According to r2SCAN meta-GGA, BaAu2SnSi (P4/nmm, tetragonal) has a B_0 of 76 GPa. At the r2SCAN meta-GGA level, MoIr (P4/mmm, tetragonal) shows a DOS at E_F of 0.45 per eV per atom.